Calculations on the reaction BH2N(CH3)2* → N(CH3)2* + BH2* on Mo(111) with harmonic transition-state theory on r²SCAN+rVV10//rev-vdW-DF2 (remark: the same calculation in rev-vdW-DF2 missed its lab check on barriers) yield a log10 of the forward rate constant in s⁻¹ (200 °C) of 7.6, a log10 of the forward rate constant in s⁻¹ (300 °C) of 8.7, a log10 of the forward rate constant in s⁻¹ (400 °C) of 9.4, a log10 of the backward rate constant in s⁻¹ (300 °C, per site at unit coverages) of 3.5 and a log10 of the reaction probability per collision from the gas (300 °C) of 0.0. With harmonic transition-state theory on optB88-vdW//rev-vdW-DF2, we obtain for scission of surface-bound CHCCHCHCHC into surface-bound CCHCHCHC and CH on Ir(111) (remark: the same calculation in rev-vdW-DF2 missed its lab check on barriers) a log10 of the forward rate constant in s⁻¹ (200 °C) of 4.9, a log10 of the forward rate constant in s⁻¹ (300 °C) of 6.5, a log10 of the forward rate constant in s⁻¹ (400 °C) of 7.7 and a log10 of the backward rate constant in s⁻¹ (300 °C, per site at unit coverages) of 0.1. Calculations on SiI3OC(CH3)(CHC(CH3)(O))_ads → acac_ads + SiI3_ads on IrSi(011) (Si termination, b < a < c) (acac: acetylacetonate) with harmonic transition-state theory on optB88-vdW//rev-vdW-DF2 (remark: the same calculation in rev-vdW-DF2 missed its lab check on barriers; a lower, chelated state may have been missed; only an estimate, as no saddle converged; further bonds break past the saddle) yield a log10 of the forward rate constant in s⁻¹ (200 °C) of 3.9, a log10 of the forward rate constant in s⁻¹ (300 °C) of 5.4 and a log10 of the forward rate constant in s⁻¹ (400 °C) of 6.5. With harmonic transition-state theory on optB88-vdW//rev-vdW-DF2, we obtain for RuCl2(CO)2(a) → RuCl2(CO)(a) + CO(a) on iodine-precovered ruthenium (0001) at 4.9 I nm⁻² (in-plane cell area 1.02 nm²) (remark: the same calculation in rev-vdW-DF2 missed its lab check on clean surfaces' barriers; the barrier may be too low, as DFT didn't follow the whole path) a log10 of the forward rate constant in s⁻¹ (200 °C) of 4.6, a log10 of the forward rate constant in s⁻¹ (300 °C) of 6.0, a log10 of the forward rate constant in s⁻¹ (400 °C) of 7.0 and a log10 of the backward rate constant in s⁻¹ (300 °C, per site at unit coverages) of -4.1. Calculations on cyclo[CH2CH2CH2CH2CH2CH2CHCH]* + * → cyclo[CH2CH2CH2CHCH2CH2CHCH]* + H* over Rh(111) with harmonic transition-state theory on rev-vdW-DF2 (remark: this method missed its lab check on barriers) yield a log10 of the forward rate constant in s⁻¹ (200 °C) of 5.4, a log10 of the forward rate constant in s⁻¹ (300 °C) of 6.6, a log10 of the forward rate constant in s⁻¹ (400 °C) of 7.5, a log10 of the backward rate constant in s⁻¹ (300 °C, per site at unit coverages) of 7.5 and a log10 of the reaction probability per collision from the gas (300 °C) of 0.0. With harmonic transition-state theory on RPBE//rev-vdW-DF2, we obtain for breakdown of CC(O)CHCO already adsorbed on cobalt (0001) into OCCHCO* and adsorbed C a log10 of the forward rate constant in s⁻¹ (200 °C) of 5.5, a log10 of the forward rate constant in s⁻¹ (300 °C) of 6.8, a log10 of the forward rate constant in s⁻¹ (400 °C) of 7.7 and a log10 of the backward rate constant in s⁻¹ (300 °C, per site at unit coverages) of 6.7. Calculations on dissociation of adsorbed W(OH) into W* and OH* on W(110) with harmonic transition-state theory on RPBE//rev-vdW-DF2 yield a log10 of the forward rate constant in s⁻¹ (200 °C) of 0.7, a log10 of the forward rate constant in s⁻¹ (300 °C) of 2.7, a log10 of the forward rate constant in s⁻¹ (400 °C) of 4.1 and a log10 of the backward rate constant in s⁻¹ (300 °C, per site at unit coverages) of 8.2. Calculations on the reaction HCN* → CH* + N* on Al/Ir-terminated IrAl(110) with harmonic transition-state theory on r²SCAN+rVV10//rev-vdW-DF2 (remark: the same calculation in rev-vdW-DF2 missed its lab check on barriers) yield a log10 of the forward rate constant in s⁻¹ (200 °C) of -3.6, a log10 of the forward rate constant in s⁻¹ (300 °C) of -0.7, a log10 of the forward rate constant in s⁻¹ (400 °C) of 1.3, a log10 of the backward rate constant in s⁻¹ (300 °C, per site at unit coverages) of 2.3 and a log10 of the reaction probability per collision from the gas (300 °C) of -4.3. With harmonic transition-state theory on RPBE//rev-vdW-DF2, we obtain for the reaction CH2C(O)CHNCHO* → OCHNCHCO* + CH2* on Cu(111) a log10 of the forward rate constant in s⁻¹ (200 °C) of -0.5, a log10 of the forward rate constant in s⁻¹ (300 °C) of 1.9, a log10 of the forward rate constant in s⁻¹ (400 °C) of 3.7 and a log10 of the backward rate constant in s⁻¹ (300 °C, per site at unit coverages) of 11.2. Calculations on Al(N(CH3)2)2Br → Al(N(CH3)2)Br + N(CH3)2 (all species adsorbed, Al3Ti(110), Al termination) with harmonic transition-state theory on optB88-vdW//rev-vdW-DF2 (remark: the same calculation in rev-vdW-DF2 missed its lab check on barriers) yield a log10 of the forward rate constant in s⁻¹ (200 °C) of 4.4, a log10 of the forward rate constant in s⁻¹ (300 °C) of 5.9, a log10 of the forward rate constant in s⁻¹ (400 °C) of 7.0, a log10 of the backward rate constant in s⁻¹ (300 °C, per site at unit coverages) of 5.4 and a log10 of the reaction probability per collision from the gas (300 °C) of 0.0. With harmonic transition-state theory on rev-vdW-DF2, we obtain for the surface reaction TiBr4(ads) + SiH3(ads) → TiBr3(ads) + SiH3Br(ads) on Si-terminated C54 TiSi2(111) (remark: this method missed its lab check on barriers) a log10 of the forward rate constant in s⁻¹ (200 °C, per site at unit coverages) of 7.8, a log10 of the forward rate constant in s⁻¹ (300 °C, per site at unit coverages) of 8.5 and a log10 of the forward rate constant in s⁻¹ (400 °C, per site at unit coverages) of 9.0. Calculations on AlH(CH3)2* → AlH(CH3)* + CH3* on CH3-precovered, Al-terminated θ-CuAl2(001) (6.8 CH3/nm²) (in-plane cell area 1.46 nm²) with harmonic transition-state theory on RPBE//rev-vdW-DF2 (remark: the surface itself rearranges; the layer rearranges into a higher form than its reference, and a lower one may exist; the saddle has no imaginary mode on a rigid slab; the reactant is unbound in this method, so this means little) yield a log10 of the forward rate constant in s⁻¹ (200 °C) of 5.9, a log10 of the forward rate constant in s⁻¹ (300 °C) of 7.0 and a log10 of the forward rate constant in s⁻¹ (400 °C) of 7.9. Calculations on the reaction CH3N* → CH3* + N* on Al/Sc-terminated Al3Sc(111) with harmonic transition-state theory on rev-vdW-DF2 (remark: this method missed its lab check on barriers) yield a log10 of the forward rate constant in s⁻¹ (200 °C) of -5.2, a log10 of the forward rate constant in s⁻¹ (300 °C) of -1.7, a log10 of the forward rate constant in s⁻¹ (400 °C) of 0.7 and a log10 of the backward rate constant in s⁻¹ (300 °C, per site at unit coverages) of -0.6. With harmonic transition-state theory on optB88-vdW//rev-vdW-DF2, we obtain for scission of surface-bound CH3NH into surface-bound CH3 and NH on Ni(111) (remark: the same calculation in rev-vdW-DF2 missed its lab check on barriers) a log10 of the forward rate constant in s⁻¹ (200 °C) of 1.1, a log10 of the forward rate constant in s⁻¹ (300 °C) of 3.2, a log10 of the forward rate constant in s⁻¹ (400 °C) of 4.7 and a log10 of the backward rate constant in s⁻¹ (300 °C, per site at unit coverages) of -0.7. Calculations on the reaction Al(CH3)2Cl* → Al(CH3)2* + Cl* on Al/Ni-terminated NiAl(110) with harmonic transition-state theory on r²SCAN+rVV10//rev-vdW-DF2 (remark: the same calculation in rev-vdW-DF2 missed its lab check on barriers; the saddle has no imaginary mode on a rigid slab) yield a log10 of the forward rate constant in s⁻¹ (200 °C) of 11.8, a log10 of the forward rate constant in s⁻¹ (300 °C) of 12.0, a log10 of the forward rate constant in s⁻¹ (400 °C) of 12.2, a log10 of the backward rate constant in s⁻¹ (300 °C, per site at unit coverages) of 11.5 and a log10 of the reaction probability per collision from the gas (300 °C) of 0.0. With harmonic transition-state theory on RPBE//rev-vdW-DF2, we obtain for the reaction AlH(CH2CHCH2)* → AlH* + CH2CHCH2* on Al/Co-terminated CoAl(110) (remark: the barrier may be too low, as DFT didn't follow the whole path) a log10 of the forward rate constant in s⁻¹ (200 °C) of 3.2, a log10 of the forward rate constant in s⁻¹ (300 °C) of 5.1, a log10 of the forward rate constant in s⁻¹ (400 °C) of 6.4 and a log10 of the backward rate constant in s⁻¹ (300 °C, per site at unit coverages) of 3.1.